Relaxed structures from a DFT study of these cases:
- a 2-atom Mg cluster on monolayer MoTe2
- a single Mg adatom on monolayer MoTe2
- a 3-atom Mg cluster on monolayer MoTe2
- a 4-atom Mg cluster on monolayer MoTe2
- a 5-atom Mg cluster on monolayer MoTe2
- a 6-atom Mg cluster on monolayer MoTe2

They can include metastable forms and reference structures, such as a clean host or a free molecule. Learned potentials proposed many of the starting structures, and made any amorphous part.

A slab (Mg6Mo16Te32), relaxed in PBEsol:
54
Lattice="13.9651 0 0 6.9826 12.0942 0 0 0 21.7983" pbc="T T F"
Te 1.748 1 1.933
Te 5.237 0.996 1.912
Te 8.72 1.001 1.938
Te 12.221 1.008 1.929
Te 6.973 4.042 1.947
Te 10.478 4.034 1.912
Te 13.97 4.029 1.933
Te 5.245 7.072 1.915
Te 8.716 7.054 1.918
Te 12.208 7.061 1.947
Te 6.979 10.085 1.945
Te 13.962 10.086 1.889
Te 17.458 10.074 1.936
Te 3.505 4.023 1.973
Te 15.714 7.075 1.968
Te 10.477 10.082 1.97
Mo 3.498 0.04 3.749
Mo 13.96 0.015 3.746
Mo 1.732 2.99 3.745
Mo 8.751 3.029 3.724
Mo 12.209 3.027 3.735
Mo 10.433 6.029 3.733
Mo 13.95 6.037 3.738
Mo 3.543 6.075 3.742
Mo 6.97 6.088 3.739
Mo 8.708 9.04 3.746
Mo 5.24 9.059 3.748
Mo 12.28 9.089 3.742
Mo 15.671 9.123 3.742
Mo 13.945 12.071 3.725
Mo 17.463 12.092 3.733
Mo 5.257 2.961 3.755
Te 8.726 1.013 5.527
Te 12.209 1.013 5.549
Te 3.501 4.023 5.541
Te 7.012 4.037 5.525
Te 10.472 4.026 5.549
Te 12.206 7.043 5.536
Te 15.711 7.055 5.531
Te 6.982 10.084 5.548
Te 10.481 10.069 5.526
Te 17.454 10.08 5.542
Te 1.735 1.009 5.574
Te 5.259 0.982 5.577
Te 13.954 4.027 5.551
Te 5.246 7.061 5.584
Te 8.72 7.05 5.563
Te 13.963 10.078 5.6
Mg 5.516 2.928 7.896
Mg 13.74 8.094 7.964
Mg 2.517 2.737 8.19
Mg 15.061 5.444 8.21
Mg 4.164 5.556 8.21
Mg 16.706 8.292 8.201

A slab (Mg6Mo16Te32), relaxed in rev-vdW-DF2:
54
Lattice="14.1524 0 0 7.0762 12.2564 0 0 0 22.0907" pbc="T T F"
Te 14.147 10.221 1.946
Te 1.771 1.015 1.977
Te 5.308 1.011 1.958
Te 8.838 1.015 1.985
Te 12.384 1.023 1.973
Te 3.552 4.079 2.011
Te 7.069 4.092 1.99
Te 10.614 4.086 1.964
Te 14.153 4.083 1.977
Te 5.314 7.167 1.961
Te 8.835 7.15 1.964
Te 12.374 7.155 1.995
Te 15.925 7.166 2.001
Te 7.078 10.221 1.99
Te 10.618 10.214 2.01
Te 17.689 10.212 1.98
Mo 3.546 0.032 3.795
Mo 10.625 -0.001 3.785
Mo 14.145 0.015 3.797
Mo 1.757 3.038 3.791
Mo 5.327 3.008 3.803
Mo 8.863 3.065 3.782
Mo 12.369 3.062 3.788
Mo 10.574 6.113 3.786
Mo 14.15 6.12 3.787
Mo 3.577 6.156 3.789
Mo 7.068 6.163 3.785
Mo 5.311 9.188 3.794
Mo 8.831 9.163 3.797
Mo 12.432 9.208 3.798
Mo 15.889 9.229 3.792
Mo 14.131 12.242 3.782
Te 1.762 1.024 5.62
Te 5.325 1.003 5.635
Te 8.845 1.022 5.59
Te 12.375 1.025 5.611
Te 3.548 4.081 5.59
Te 7.099 4.088 5.588
Te 10.611 4.081 5.607
Te 14.142 4.08 5.602
Te 8.836 7.144 5.621
Te 12.374 7.135 5.592
Te 15.925 7.149 5.591
Te 5.318 7.155 5.624
Te 7.077 10.219 5.604
Te 10.619 10.208 5.592
Te 14.149 10.216 5.648
Te 17.687 10.214 5.595
Mg 5.626 2.931 8.07
Mg 13.882 8.27 8.132
Mg 15.242 5.548 8.329
Mg 4.263 5.641 8.324
Mg 2.549 2.804 8.366
Mg 16.937 8.402 8.383

A slab (Mg6Mo16Te32), relaxed in PBEsol:
54
Lattice="13.9651 0 0 6.9826 12.0942 0 0 0 21.7983" pbc="T T F"
Te 8.742 1.001 1.925
Te 12.207 1.001 1.946
Te 3.487 4.029 1.92
Te 6.981 4.024 1.933
Te 10.475 4.038 1.935
Te 5.229 7.057 1.933
Te 8.727 7.054 1.909
Te 12.222 7.051 1.915
Te 6.989 10.076 1.935
Te 10.472 10.083 1.915
Te 13.953 10.072 1.948
Te 17.457 10.094 1.925
Te 1.746 1.004 1.961
Te 5.245 1.006 1.953
Te 13.962 4.034 1.961
Te 15.713 7.063 1.952
Mo 7.009 0.01 3.736
Mo 5.221 3.044 3.741
Mo 8.736 3.025 3.732
Mo 12.199 3.026 3.749
Mo 3.501 6.023 3.741
Mo 6.991 6.052 3.724
Mo 10.461 6.069 3.726
Mo 8.741 9.049 3.726
Mo 12.171 9.043 3.727
Mo 5.242 9.076 3.731
Mo 15.732 9.087 3.736
Mo 6.975 12.075 3.749
Mo 1.765 3.035 3.753
Mo 13.954 6.066 3.75
Mo 10.485 12.074 3.75
Mo 17.442 12.086 3.756
Te 1.745 1.005 5.542
Te 5.249 1.021 5.544
Te 6.983 4.046 5.531
Te 13.963 4.033 5.542
Te 10.463 4.057 5.546
Te 5.25 7.047 5.531
Te 8.717 7.049 5.548
Te 15.728 7.059 5.544
Te 6.999 10.055 5.546
Te 13.943 10.066 5.534
Te 8.736 1.035 5.582
Te 12.214 1.005 5.564
Te 3.497 4.035 5.574
Te 12.201 7.054 5.562
Te 10.464 10.063 5.563
Te 17.483 10.071 5.581
Mg 12.288 9.11 7.929
Mg 17.389 12.055 7.926
Mg 15.577 9.23 8.096
Mg 14.035 11.898 8.095
Mg 13.59 9.861 10.497
Mg 16.093 11.309 10.467

A slab (Mg6Mo16Te32), relaxed in rev-vdW-DF2:
54
Lattice="14.1524 0 0 7.0762 12.2564 0 0 0 22.0907" pbc="T T F"
Te 1.77 1.019 2.001
Te 5.316 1.021 1.994
Te 8.856 1.016 1.972
Te 12.374 1.016 1.99
Te 3.535 4.084 1.968
Te 7.075 4.08 1.978
Te 10.614 4.092 1.978
Te 14.151 4.088 2.001
Te 8.842 7.148 1.959
Te 12.384 7.146 1.962
Te 5.302 7.151 1.978
Te 15.925 7.157 1.994
Te 7.082 10.21 1.978
Te 10.611 10.217 1.961
Te 14.14 10.207 1.989
Te 17.691 10.225 1.973
Mo 7.097 0.007 3.786
Mo 1.785 3.074 3.803
Mo 5.295 3.083 3.791
Mo 8.852 3.07 3.783
Mo 12.365 3.071 3.797
Mo 3.548 6.109 3.791
Mo 7.08 6.13 3.779
Mo 10.603 6.144 3.778
Mo 14.144 6.146 3.797
Mo 5.316 9.195 3.783
Mo 8.854 9.175 3.778
Mo 12.34 9.168 3.777
Mo 15.937 9.206 3.786
Mo 7.073 12.237 3.797
Mo 10.625 12.24 3.797
Mo 17.678 12.25 3.803
Te 1.77 1.018 5.6
Te 5.317 1.033 5.599
Te 8.853 1.045 5.633
Te 12.381 1.02 5.616
Te 3.543 4.089 5.627
Te 7.076 4.098 5.593
Te 10.605 4.109 5.606
Te 14.15 4.088 5.6
Te 5.318 7.143 5.593
Te 8.835 7.144 5.604
Te 12.367 7.149 5.615
Te 15.936 7.152 5.599
Te 7.092 10.194 5.606
Te 10.606 10.2 5.615
Te 14.13 10.201 5.599
Te 17.715 10.209 5.632
Mg 17.641 12.226 8.039
Mg 12.446 9.228 8.068
Mg 15.793 9.351 8.237
Mg 14.227 12.062 8.239
Mg 16.331 11.469 10.617
Mg 13.783 9.995 10.664
